First-principles data

compound & symmetry & system & functional & remark & result \\
\hline
MoSSe & - & sheet & LDA & doubtful & electron affinity (EA) 4.21 eV \\
LuN & Fm$\bar{3}$m & +0.8% (001) biaxial strain & LDA & - & average DOS within approximately ±0.2 eV of the Fermi level 0.048 states/eV per atom; E(ε) − E(0) 2.034 meV/atom; direction-averaged in-plane stress σ$_{ip}$ (positive for tension) 3.702 GPa \\